First-principles data

compound & symmetry & functional & r2SCAN Sommerfeld coefficient [mJ/(mol K²)] \\
\hline
monoclinic ZrHfO & P21/c & r2SCAN with the coupling to phonons & 2.42 \\